Simulation summary

A surface Ir atom (bonded to O and 9 Ir, and to I of the adsorbate; 1.2 Å below the adsorbate-free surface's top heavy atom; one of 2 alike) beside intact adsorbed TiI4 on p(2×2)-O/Ir(111) (0.25 ML, fcc hollow) (coverage 0.98 per nm²) was studied in r2SCAN ΔSCF on r2SCAN+rVV10 geometries (remark: its lab check passed, but had no case like this; at best metastable, as a reacted form is lower; a bond of the surface opens), where its Ir 4f7/2 core-level binding energy (CLBE, Fermi-level reference, aligned to one measured peak) equals 60.71 eV, its Ir 4f7/2 core-level shift with respect to the substrate line equals -0.10 eV, its initial-state contribution to the Ir 4f7/2 core-level shift relative to the substrate peak equals -0.13 eV and its Ir 4f7/2 core-level shift from the substrate line (final-state part only) equals 0.03 eV.